Calculated properties

According to PBE, Au5Cu3Sn8 (C2/m) (remark: without LO-TO splitting) has a highest zone-center phonon of 189 cm⁻¹.

According to PET-OMat-S (machine-learned potential), ordered Ta₀.₂₅Nb₀.₇₅N (Pmm2) (biaxially strained by +4.5% in the (001) plane, cell otherwise fixed) (remark: without LO-TO splitting) has a highest zone-center phonon of 560 cm⁻¹.

According to PBE, InGa2P3 (P3m1) (-3.6% biaxial strain in the (11-20) plane, other dimensions held) (remark: without LO-TO splitting) has a highest zone-center phonon of 394 cm⁻¹.

At the SevenNet-l3i5+D3(BJ) (machine-learned potential) level, LiGaO2 (P4/mmm) (+0.8% uniaxial strain along [001]) (remark: without LO-TO splitting) shows a highest zone-center phonon of 615 cm⁻¹.

At the PET-MAD-S 1.6 (machine-learned potential) level, KBaI3 (P4/mbm) (remark: without LO-TO splitting) shows a highest zone-center phonon of 133 cm⁻¹.

At the SevenNet-0 (machine-learned potential) level, AsHf₂PRu₂ (P6̄) (remark: without LO-TO splitting) shows a highest zone-center phonon of 322 cm⁻¹.

According to PBEsol, Fe₃Si (Pm3̄m) (remark: without LO-TO splitting) has a highest zone-center phonon of 353 cm⁻¹.

According to PBE+D3(BJ), Al₄SSe₂Te (P3m1) ([11̄00]–[0001] shear strain: +1.5%) (remark: without LO-TO splitting) has a highest zone-center phonon of 462 cm⁻¹.

At the SevenNet-0 (machine-learned potential) level, PbSi₃ (R3m) (remark: doubtful: it relaxed to a cell whose proportions differ from the given one's by over 8%; without LO-TO splitting) shows a highest zone-center phonon of 450 cm⁻¹.

According to PBE, Al2AsSb (R3m) (+1% biaxial strain in the (11-20) plane) (remark: without LO-TO splitting) has a highest zone-center phonon of 339 cm⁻¹.

According to PBE, ordered Hf₀.₈Zr₀.₂C (I4/mmm) (remark: without LO-TO splitting) has a highest zone-center phonon of 598 cm⁻¹.

According to LDA, β′-AgCd (remark: without LO-TO splitting) has a highest zone-center phonon of 146 cm⁻¹.